crystal; space group; case; theory; remark; result
NaCl-type GaP; -; -; r2SCAN+SOC; -; average DOS within approximately ±0.4 eV of the Fermi level 0.448 states/eV per atom
Al1 As5 Ga4; I-4; -; DFT (LDA); -; enthalpy of formation -0.35 eV/atom
Bi1 Cd1 Cl6 In1; P312; -; PET-OMAD-S (machine-learned potential); without LO-TO splitting; ω_max(Γ) 238 1/cm
CaAl2Te2Se2; Pnc2; on the lattice of SrAl2Te2Se2; DFT (PBEsol); without LO-TO splitting; ω_max(Γ) 398 1/cm
SnTaNbS4O2; Cm; -; DFT (PBEsol); -; enthalpy of formation -1.34 eV/atom
Ac1 K2 Sb1 Te4; P2/m; -; DFT (r2SCAN); -; average volume per atom 39.0 Å^3/atom
As1 N2 Sb1 V4; P-6m2; -; DFT (PBEsol); -; electron-phonon resistivity at 300 K 67.9 μΩ-cm
Mg1 Se4 Zn3; R3m; -; hybrid DFT (HSE06); -; theoretical minimum direct band gap 2.486 eV
SnGe2Si5; Pmm2; -1.2% biaxial strain in the (100) plane; OFR2; -; "energy difference ΔE with respect to the unstrained lattice 3.924 meV/atom; average of the two in-plane principal stresses (tension taken as positive) -2.341 GPa"
O4 Zn2 Zr1; Imma; -; HISS; -; lowest optical phonon frequency at Γ (imaginary shown as negative) 49.10 1/cm
La1 Pd2 Sb1; R-3m; -; revTPSS; -; average volume per atom 21.8 Å^3/atom
As1 In4 N1 P2; R3m; -; v2-sregTM; -; average DOS within approximately ±0.2 eV of the Fermi level 0.072 states/eV per atom